Formula & Symmetry & System & Functional & Ionization energy [eV] \\
\hline
CaV2O6 & C2/m & (110) surface, 3.5 Å film & DFT-r2SCAN & 7.37 \\